Simulation summary

* trigonal Ca2RuZn6 in P-3m1, #164: PBEsol K0 72 GPa
* cubic Ti4Ni3PtGe4 in P-43m, #215: PET-OMAD-S (machine-learned potential) K0 147 GPa
* orthorhombic RuWO5 in Amm2, #38: PET-MAD-S 1.6 (machine-learned potential) K0 196 GPa
* Au3Cu2In in P-6m2: PBEsol K0 138 GPa
* Y2Co3Ge in R-3m: HSE06 K0 131 GPa
* TiZnAl in P-6m2: PBEsol K0 119 GPa
* hexagonal CaCu3B2 in P6/mmm, #191: PBEsol K0 141 GPa
* Cu7In in Fm-3m: PET-MAD-S 1.6 (machine-learned potential) K0 124 GPa
* tetragonal CaAl3Zn in I4mm, #107: PBEsol K0 66 GPa
* triclinic Cd2N2SeS5 in P1, #1: rVV10 K0 41 GPa
* tetragonal Ta5Fe in P4/mmm, #123: PBEsol K0 216 GPa
* hexagonal TaPtGa in P63/mmc, #194: PET-OMat-S (machine-learned potential) K0 193 GPa
* rhombohedral CuZr2N in R-3m, #166: PBEsol K0 156 GPa
* rhombohedral Ta2Nb5 in R-3m, #166: MACE-MPA-0 (machine-learned potential) K0 172 GPa
* cubic TiMnRhSn in F-43m, #216: MACE-MPA-0 (machine-learned potential) K0 133 GPa
* orthorhombic MoW2N6 in C222, #21: BEEF-vdW K0 99 GPa